Simulation summary

## amorphous HfO2 film surface carrying 6.7 fluorine atoms per nm², ligand transfer F* + Al(C2H5)3 → C2H5* + AlF(C2H5)2, which hands C2H5 to a top Hf atom (originally bonded to 5 F and 1 O), simulation cell with a 1.19 nm² cross-section parallel to the surface
r²SCAN+rVV10 results
remark: one patch of a glass that a learned potential made; the surface is metastable, as it has a lower form
carbon-hafnium distance in the transition-state geometry, for the bond that forms: 2.42 Å
aluminum-fluorine distance in the transition-state geometry, for the bond that forms: 1.80 Å
interatomic Al-C distance in the activated complex (bond cleaved by the reaction): 2.28 Å
interatomic F-Hf distance in the activated complex (bond cleaved by the reaction): 2.12 Å
lower bound on ν‡, the imaginary frequency at the saddle point: 80 cm⁻¹